Computed values

* CuAu-I ordered InGaAs₂, pair made of substitutional S on the As site and a Ga-site vacancy, In and Ga in alternate (001) planes (the real alloy is mostly random), charge -2: r²SCAN (remark: such values missed their lab check; one k-point can split like atoms by about 0.3 eV) initial-state chemical shift of the As 3d binding energy with respect to the defect-free host, averaged over 2 atoms located 2.9 Å from the center of the defect -0.97 eV, initial-state shift in As 3d core-electron binding energy (ΔCEBE) from its perfect-crystal value, for a single atom 3.1 Å from the defect center -0.96 eV, initial-state chemical shift of the As 3d binding energy with respect to the defect-free host, averaged over 2 atoms located 4.1 Å from the center of the defect -0.35 eV, initial-state shift in As 3d core-electron binding energy (ΔCEBE) from its perfect-crystal value, for a single atom 5.2 Å from the defect center -0.28 eV
* zinc-blende AlAs (space group F-43m), O on As's site next to a vacancy of Al, charge -2: r²SCAN (remark: such values missed their lab check; one k-point can split like atoms by about 0.3 eV) initial-state chemical shift of the As 3d binding energy with respect to the defect-free host, averaged over 3 atoms located 3.1 Å from the center of the defect -1.44 eV, initial-state chemical shift of the As 3d binding energy with respect to the defect-free host, averaged over 4 atoms located 3.9 Å from the center of the defect -0.43 eV, initial-state chemical shift of the As 3d binding energy with respect to the defect-free host, averaged over 3 atoms located 4.8 Å from the center of the defect -0.38 eV
* zinc-blende GaAs (space group F-43m), N on As's site next to a vacancy of As, charge +3: r²SCAN (remark: such values missed their lab check; one k-point can split like atoms by about 0.3 eV) initial-state chemical shift of the As 3d binding energy with respect to the defect-free host, averaged over 2 atoms located 3.4 Å from the center of the defect 0.80 eV, initial-state chemical shift of the As 3d binding energy with respect to the defect-free host, averaged over 2 atoms located 4.4 Å from the center of the defect 0.55 eV, initial-state chemical shift of the As 3d binding energy with respect to the defect-free host, averaged over 4 atoms located 5.2 Å from the center of the defect 0.48 eV, initial-state shift in As 3d core-electron binding energy (ΔCEBE) from its perfect-crystal value, for a single atom 5.9 Å from the defect center 0.45 eV